First-principles data

Task: estimate the HSE06 result for tetragonal Cu2BeSiTe4 (I-42m, no. 121) (remark: doubtful: it includes the strain energy of another functional's geometry).
Answer: energy of formation -0.25 eV/atom

Task: estimate the PBEsol+D3(BJ) result for monoclinic C2H6Hg (P21/c, no. 14).
Answer: hole mass (harmonic mean over directions) 1.724 m_e

Task: estimate the LDA result for orthorhombic SO2Cl2 (Fdd2, no. 43).
Answer: computed band gap 3.82 eV

Q: What does HSE06 give for tetragonal Ag3Pt4W (I4/mmm, no. 139)?
A: The elastic constant C33 is 232.1 GPa, the elastic constant C44 is 83.22 GPa, the Poisson's ratio (Hill average) is 0.328, the longitudinal speed of sound in a polycrystal is 4.029 km/s, the transverse speed of sound in a polycrystal is 2.039 km/s and the elastic Debye temperature is 270.3 K.

Q: What does PBEsol give for monoclinic SnHg4Te4Se (Cm, no. 8) (remark: doubtful: the gap is so narrow that the bands may be inverted)?
A: The hole mass (harmonic mean over directions) is 0.630 m_e.

Q: What does DSH give for orthorhombic SiI3At (Pmn21, no. 31) (at 6 GPa)?
A: The computed band gap is 2.30 eV.

Q: What does MACE-MPA-0 (machine-learned potential) give for Ta3Co2 (I4/mmm)?
A: The elastic constant C44 is 72.03 GPa, the Poisson's ratio (Hill average) is 0.345, the longitudinal speed of sound in a polycrystal is 4.482 km/s, the transverse speed of sound in a polycrystal is 2.181 km/s and the elastic Debye temperature is 295.1 K.

Q: What does LAK give for trigonal AlGa5N3As3 (P3m1, no. 156) (+2.4% biaxial strain in the (0001) plane)?
A: The density of states within about 0.4 eV of the Fermi level is 0.079 states/eV per atom.

Task: estimate the HLE16 result for tetragonal Cs2SCl4Br2 (I4/mmm, no. 139).
Answer: mean electronic relative permittivity 2.839, long-wavelength refractive index (mean over directions) 1.685 and birefringence (extraordinary less ordinary index) 0.098

Task: estimate the PBEsol result for orthorhombic Al4N2AsSb (Pmm2, no. 25).
Answer: lowest optical phonon at the zone centre (negative if imaginary) 58.46 cm⁻¹

Task: estimate the TASK result for monoclinic LiYBaSe3 (P21/m, no. 11).
Answer: computed band gap 2.68 eV

Task: estimate the r2SCAN result for rhombohedral RaSiCl6 (R-3, no. 148) (remark: doubtful).
Answer: hole mass (harmonic mean over directions) 2.815 m_e